{"formula": "Cs₃AuIn₆", "sg": "Pm3̄m", "xc": "r²SCAN", "theoretical band gap [eV]": 0.00}
{"formula": "ScCoBi₇", "sg": "C2/m", "xc": "r2SCAN+rVV10", "theoretical band gap [eV]": 0.00}
{"formula": "Cd3SeS2", "sg": "Cmc21", "xc": "G0W0 with spin-orbit coupling", "theoretical band gap [eV]": 2.17}
{"formula": "ScTi3Fe4Sn4", "sg": "Pm", "xc": "r²SCAN", "theoretical band gap [eV]": 0.00}
{"formula": "SiS₂", "sg": "P2₁/c", "xc": "HSE06", "theoretical band gap [eV]": 4.08}
{"formula": "Tl₂CuFeGa₂Te₆", "sg": "P4̄m2", "xc": "HSE06", "theoretical band gap [eV]": 0.57}
{"formula": "AgBiI", "sg": "P-3m1", "xc": "optB86b-vdW", "theoretical band gap [eV]": 0.00}
{"formula": "Ag₂Sn₂Te₃", "sg": "P2₁/c", "xc": "r2SCAN+rVV10", "theoretical band gap [eV]": 0.00}
{"formula": "Cd₄P₂I₃", "sg": "Pa3̄", "xc": "HSE06", "theoretical band gap [eV]": 2.57}
{"formula": "B2O3", "sg": "R-3c", "xc": "r²SCAN", "theoretical band gap [eV]": 5.55, "lab value": "B2O3 (amorphous): optical gap = 7.2 eV"}
{"formula": "MgCoCuZn₂As₃", "sg": "R3m", "xc": "r2SCAN+rVV10", "theoretical band gap [eV]": 0.00}
{"formula": "KMg₂SbTe", "sg": "Pnma", "xc": "HSE06+D3", "theoretical band gap [eV]": 1.94}